Calculated properties

crystal; space group; method; ε2 at 0.5 eV excluding the intraband (Drude) term; ε2 at 0.75 eV excluding the intraband (Drude) term; ε2 at 1 eV excluding the intraband (Drude) term; ε2 at 1.25 eV excluding the intraband (Drude) term; ε2 at 1.5 eV excluding the intraband (Drude) term; ε2 at 2 eV excluding the intraband (Drude) term
BiIn₂; P6₃/mmc, no. 194; r2SCAN+rVV10; 125; 97; 73; 55; 40; 32